Calculated properties

Crystal & Symmetry & Case & Theory & Remark & Result \\
\hline
In5GaTe4Se2 & P3m1 & Pb substituting for In (site 4 of 5), 1 in 15 & rev-vdW-DF2 & doubtful: it includes the strain energy of another functional's geometry & substitution energy 0.04 eV \\
KPb$_{2}$C$_{2}$O$_{6}$F & P6$_{3}$/mmc, #194 & free-standing 2D crystal, 2 layers & r2SCAN+D3(BJ) & - & ionization energy 5.48 eV \\
Pb$_{7}$S$_{5}$SeTe & Imm2, #44 & Se$_\text{i}^{0}$ center, 28-atom cell, from the pure elements & SevenNet-0 (machine-learned potential) & - & formation energy 1.22 eV \\
SnZrNb$_{2}$S$_{8}$ & P2/m, #10 & Sn$_\text{Nb}^{0}$ center (site 2 of 2), 24-atom cell & rVV10 & - & density of states within about 0.4 eV of the Fermi level 0.407 states/eV per atom \\